First-principles data

SnHgSe2 (P4/mmm)
functional: r²SCAN
calculated VBM–CBM gap: 0.00 eV

monoclinic MnAg2 (C2/m, No. 12), +1.5% biaxial strain in the (010) plane
functional: BLYP
calculated VBM–CBM gap: 0.00 eV